CCSD(T) with measured sublimation enthalpies gives the reaction Rh(CH2CHCH2)3(g) + 9 O2(g) → Rh(s) + 9 CO2(g) + 15/2 H2(g) an enthalpy of reaction at 298 K of -39.39 eV.
scalar-relativistic r2SCAN gives a pair of neutral Mo and Ba atoms in vacuum (classical trajectories on the repulsive branch of the lowest potential curve found, at the stated c.m. energy) (remark: not checked against measurements) a MTCS at 100 eV of 5.48 Å², a MTCS at 300 eV of 3.54 Å², a MTCS at 1000 eV of 1.96 Å² and a MTCS at 3000 eV of 1.06 Å².
r2SCAN on r2SCAN+rVV10 geometries gives a C atom (bonded to 3 H and C; the lower in binding energy of 2 such; one of 4 alike) of gaseous tris(isopropylcyclopentadienyl)lanthanum (La(iPrCp)3) (isolated molecule) a C Bader charge (ground state) of 0.14 e, a Bader charge on core-ionised C, counting the hole's positive charge of -1.12 e and a spread of initial-state C 1s binding-energy shifts over like sites (maximum minus minimum) of 0.18 eV.
DD-RSH-CAM gives fluorine on the oxygen site in monoclinic zirconium dioxide (4e site, 3 Zr + 1 O neighbors, mean distance 2.21 Å) (remark: a further charge may be stable; this method missed its lab check) a max. stable charge state q of 1 e and a minimum stable charge state of 0.00 e.
r2SCAN+rVV10 gives the etch step (*Si)SiH(OH)2 + H2O(g) → *SiH + SiH(OH)3(g) (H2O breaking the last Si-Si back bond) on Si(111), with one H on each top Si atom (1.15 nm² cell) a zero-point vibrational energy correction to the barrier from the adsorbed state of -0.03 eV, a ZPVE correction to the saddle-point energy relative to isolated reactants of 0.07 eV, a change in zero-point energy on adsorption, before reaction of 0.1 eV and a ZPE(separated products) − ZPE(separated reactants) of -0.01 eV.
r2SCAN+rVV10 gives layered hexagonal AlN doped with 33.3 cat% In, held flat (on a wurtzite-phase (0001) template at -3% epitaxial strain, single quasirandom Al32In16N48 supercell) an ECN of Al of 3.4, an average bond length of Al of 1.816 Å, an ECN of In of 3.3, an average bond length of In of 2.054 Å, an ECN of N of 3.1 and an average bond length of N of 1.862 Å.
PBE0-D3(BJ)//ωB97X-D3(BJ) gives the gas-phase dissociative ionization e⁻ + CuCp(CO) → Cu(CO)⁺ + Cp + 2 e⁻ (remark: not checked against measurements) a minimum energy thermochemically required for the reaction at 0 K of 10.43 eV.
r2SCAN+rVV10 predicts that polar orthorhombic (Pca21) ZrO2 with Ca on 3.12% of the cation sites and compensating vacancies on 1.56% of the O sites ((111) film at 0% biaxial strain, one quasi-random Zr31CaO63 cell, uniform polarization reversal with oxygen crossing the cation planes, through Pbcm) has a mean anion–cation relative displacement of 0.705 Å and a path-averaged Z* per anion of -2.00 e.
HSE predicts that wurtzite AlN with Be on 2.08% of the cation sites and O on 2.08% of the anion sites (stress-free, one quasi-random Al47BeN47O cell, single domain) (remark: not checked against measurements) has an elastic stiffness coefficient c11 (Voigt notation) of 399 GPa, an elastic stiffness coefficient c12 (Voigt notation) of 138 GPa, an elastic stiffness coefficient c13 (Voigt notation) of 108 GPa, an elastic stiffness coefficient c33 (Voigt notation) of 378 GPa and an elastic stiffness coefficient c44 (Voigt notation) of 122 GPa.
ωB97M-V//ωB97X-D3(BJ) predicts that the gas-phase dissociation Nb(NtBu)Br3⁺ → NbBr3 + NtBu⁺ (rearranged) (remark: not checked against measurements; the double hybrid and the other functionals disagree) has a reaction energy for dissociation at 0 K of 2.21 eV.
r2SCAN on HSE06 geometries gives a nitrogen vacancy adjacent to carbon on the nitrogen site in wurtzite aluminum nitride in P6_3mc (charge state +3, total spin 1/2, point group approx. Cs) a total aluminum spin population of 0.11 electrons, a total carbon spin population of 0.62 electrons and a total nitrogen spin population of 0.28 electrons.
transition-state theory on ωB97M-V//PBE0-D3(BJ) predicts that the gas-phase reaction Sb(NEtMe)3 → SbH(NEtMe)2 + MeN=CHMe (remark: not checked against measurements) has a log10 of the HPL rate constant k∞ in s⁻¹ at 200 °C of -14.1, a log10 of the HPL rate constant k∞ in s⁻¹ at 300 °C of -9.3 and a log10 of the HPL rate constant k∞ in s⁻¹ at 400 °C of -5.9.
r2SCAN+rVV10 gives a short-circuited RuAl(110)/Hf0.5Zr0.5O2(001)/RuAl(110) capacitor with a ferroelectric Pca2_1 film (film thickness 4 cation planes, chemically ordered alloy, CsCl-structured RuAl strained in-plane to match the film, atomically sharp interfaces, single-domain state, P measured from cubic fluorite) (remark: not checked against measurements; rough, as the film has no bulk-like middle) a P_⊥(mid-film)/P_⊥(bulk) of 102 %.
RPBE on r2SCAN+rVV10 geometries predicts that one Sb atom on free-standing graphene with a single C vacancy whose 3 rim atoms are replaced by N (remark: the same calculation in r2SCAN+rVV10 missed its lab check) has an E_bind at the most favourable binding site, free-atom reference, positive when bound of 1.64 eV, a saddle-point energy for permeation relative to the free atom of 2.76 eV, a lowest-energy-site energy with respect to an adatom on the pristine monolayer of -1.73 eV and a transition-state energy for passing through the sheet, relative to an adatom on the pristine sheet of 2.67 eV.
LDA predicts that P42/nmc-phase Hf0.5Zr0.5O2 whose cation sites are 3.12% Mg and whose O sites are 1.56% vacant, the vacancies compensating the dopant (ε_xx = ε_yy = -1% referred to the polar phase's (001) plane, this phase's own lowest-energy orientation, one SQS realization, Zr16Hf15MgO63) (remark: not checked against measurements) has a shortest pseudocubic lattice parameter of 4.946 Å, a second-longest pseudocubic lattice parameter of 5.030 Å and a largest pseudocubic lattice parameter of 5.136 Å.
PBE0-D3(BJ)/SMD//B3LYP-D4 with no outer waters and a literature proton hydration energy gives the aqueous half-reaction [Ni(H2O)6]³⁺ + e⁻ ⇌ [Ni(H2O)6]²⁺ (remark: the same calculation in ωB97M-V/SMD missed its lab check; the method's mean absolute error on like measurements is 0.38 V) a standard reduction potential vs. SHE of 3.73 V.
r2SCAN+rVV10 on rescaled rev-vdW-DF2 geometries predicts that Mo substituting for one Al atom in the top layer of Al/Ni-terminated NiAl(110) (remark: the same calculation in rev-vdW-DF2 missed its lab check on pure metals) has a Mo_Al defect formation energy with chemical potentials from solid Mo and solid Al of 2.52 eV and a solute segregation energy (zero at the corresponding site 4.2 Å deep, negative where this site is more stable) of -0.01 eV.
PBE0-D3(BJ)//ωB97X-D3(BJ) gives gaseous Hf(NMe2)(OH) (name: (dimethylamido)(hydroxo)hafnium) (remark: not checked against measurements) a vertical ionisation energy (VIE) of 6.24 eV, an IE_ad of 5.90 eV, an EA (adiabatic) of 0.24 eV and a vertical detachment energy of the anion of 0.46 eV.
RPBE//rev-vdW-DF2 predicts that the reaction SiH2* → SiH* + H* on Si-terminated MnP-type RhSi(011) (axes b < a < c) (remark: not checked against measurements) has a surface reaction energy ΔE, each adsorbate in its own cell of -0.13 eV.
transition-state theory on optB88-vdW//r2SCAN+rVV10 predicts that the reaction O-[C3H9Si]* + Ru(acac)2(CO)2 → O-Ru(acac)(CO)2* + [C3H9Si]acac (Ru(acac)2(CO)2 = bis(acetylacetonato)dicarbonylruthenium) at a full inhibitor layer of (dimethylamino)trimethylsilane (bound by SiMe3(NMe2) + H* → SiC3H9* + C2H7N; 2.8 per nm²) on a-SiO2 with a surface OH coverage of 4.1 per nm² (1.45 nm² supercell, gas pressure 10 Pa) (remark: not checked against measurements; from a constrained structure, not a true saddle; one patch of a glass that a learned potential made; the final products' energy is unknown; the slab has a lower form; with estimated vibrations) has a log10(net TOF / s⁻¹) at 150 °C, without competing reactions of -38.1, a log10(net TOF / s⁻¹) at 250 °C, without competing reactions of -31.6 and a log10(net TOF / s⁻¹) at 350 °C, without competing reactions of -27.2.
RPBE gives a nitrogen vacancy adjacent to arsenic on the nitrogen site in rocksalt zirconium nitride (in the energetically most favorable arrangement on its migration route) (remark: a rival form or path lies close; not checked against measurements) a V_rel of 16.0 Å^3.
PBEsol (partly with r2SCAN force constants) + T-matrix and Boltzmann transport predicts that magnesium on the boron site in boron nitride in F-43m (charge state -1, free-carrier scattering neglected) (remark: the same calculation in r2SCAN missed its lab check on dopants that give free carriers; the defect's scattering is probably a little low) has a defect concentration for a 10% reduction in lattice thermal conductivity at room temperature of 3.8e+18 cm^-3 and a defect concentration for a 50% reduction in lattice thermal conductivity at room temperature of 7.9e+19 cm^-3.
transition-state theory on HSE06-D3(BJ)//r2SCAN+rVV10 gives the reaction N-H* + PCl3 → N-PCl2* + HCl on amorphous Si2N2O functionalized with NH2 at 1.7/nm², OH at 3.4/nm² and NH at 3.4/nm² (1.18 nm² supercell, gas pressure 10 Pa) (remark: r2SCAN+rVV10 missed its lab check on sticking probabilities; its edge-sharing tetrahedra may be unusually reactive; one patch of a glass that a learned potential made; the saddle covers only part of the step; the slab has a lower form) an Arrhenius activation energy for reaction from the adsorbed state (250 °C) of 1.03 eV, a log10 of the forward rate constant from the adsorbed state (s⁻¹) at 250 °C of 1.2 and a log10 of the reaction probability per surface collision at 250 °C of -9.8.
r2SCAN-D4//ωB97X-D3(BJ) gives gaseous SnMe3Et (name: ethyltrimethyltin) (remark: not checked against measurements) a vertical ionisation energy (VIE) of 8.77 eV and an IE_ad of 7.86 eV.
scalar-relativistic r2SCAN predicts that a pair of neutral Pt and Hg atoms in vacuum (most stable electronic state found within the spin-unrestricted approach) has a number of excess majority-spin electrons at a distance of 0.5 Å of 0.00, a number of excess majority-spin electrons at a distance of 0.6 Å of 0.00, a number of excess majority-spin electrons at a distance of 0.7 Å of 0.00, a number of excess majority-spin electrons at a distance of 0.8 Å of 0.00, a number of excess majority-spin electrons at a distance of 0.9 Å of 0.00 and a number of excess majority-spin electrons at a distance of 1 Å of 0.00.
r2SCAN ΔSCF on r2SCAN+rVV10 geometries gives a C atom (bonded to 4 C) of intact adsorbed tBuCOOH on TiN(100) (clean surface) (areal coverage of 0.86 per square nanometer) (remark: its lab check passed, but had no case like this; at best metastable, as a reacted form is lower; the hole is probably overscreened in this small cell) a C 1s core-electron binding energy (CEBE) from E_F on a scale anchored to one measured line of 286.24 eV.
r2SCAN + T-matrix and Boltzmann transport gives interstitial Zn in zinc-blende GeSi in F-43m (ordered model, neutral, 1e20 defects/cm³, 300 K, relaxation-time approximation) (remark: this method missed its lab check; the real, disordered material conducts heat much less well) a phonon frequency at 50% cumulative lattice thermal conductivity of 1.4 THz and a phonon mean free path Λ corresponding to a normalized cumulative thermal conductivity of 50% of 820 nm.
scalar-relativistic r2SCAN predicts that an isolated pair of neutral Se and Sn atoms (lowest electronic state found) has an E(HOMO) at a distance of 0.7 Å of -2.35 eV, an E(HOMO) at a distance of 0.8 Å of -2.49 eV, an E(HOMO) at a distance of 0.9 Å of -2.81 eV, an E(HOMO) at a distance of 1 Å of -3.22 eV, an E(HOMO) at a distance of 1.1 Å of -3.62 eV and an E(HOMO) at a distance of 1.2 Å of -3.99 eV.
PBEsol ΔSCF on r2SCAN+rVV10 geometries predicts that a surface Hf atom (bonded to 6 O; 0.9 Å below the adsorbate-free surface's top heavy atom) beside reacted acetylacetone (enol) (split into C5H7O2 (on Hf) and H (on O)) on bare m-HfO2(001) surface (areal coverage of 0.95 per square nanometer) (remark: its lab check passed, but had no case like this; the surface is metastable, as it has a lower form; other products may be lower; less sure for a transition metal in a compound) has an E_B(Hf 4f7/2) − E_B(substrate Hf 4f7/2) of -0.07 eV.
r²SCAN predicts that O_i in a-InGaZnO4 (at a site where it rests at charge 0 as a peroxide ion, with O bonded to In at 2.15 Å, Ga at 2.20 Å, In at 2.30 Å, and O bonded to Ga at 1.95 Å, Zn at 2.13 Å) (remark: a learned potential made the glass; not checked against measurements, and a related check on crystals missed; one site in one model; includes a lasting rearrangement of the glass) has a (-2/0) CTL above the VBM of 0.68 eV.
r2SCAN + T-matrix and Boltzmann transport predicts that copper on the gallium site in wurtzite gallium nitride in P6_3mc (orientation-averaged, 1E20 defects/cm3, defect charge -1 e, 1 unpaired e⁻, free-carrier scattering not included) (remark: this method missed its lab check on dopants that give free carriers; the defect's scattering is probably a little low; leaves out scattering by the defect's spin or reorientation) has a k_L (T = 200 K) of 91.8 W/(m·K), a k_L (T = 400 K) of 62.7 W/(m·K) and a k_L (T = 600 K) of 49.0 W/(m·K).
harmonic transition-state theory on optB88-vdW//rev-vdW-DF2 predicts that the reaction C2* → 2 C* on Mo/N-terminated β-Mo2N(001) (remark: the same calculation in rev-vdW-DF2 missed its lab check on barriers; the saddle has no imaginary mode on a rigid slab; a lower path, on which other bonds change too, may exist) has a log₁₀ of the forward rate constant k_f (s⁻¹) at 200 °C of -7.4, a log₁₀ of the forward rate constant k_f (s⁻¹) at 300 °C of -3.9, a log₁₀ of the forward rate constant k_f (s⁻¹) at 400 °C of -1.4 and a log10 k_b (s⁻¹ per site, unit coverages) at 300 °C of -16.5.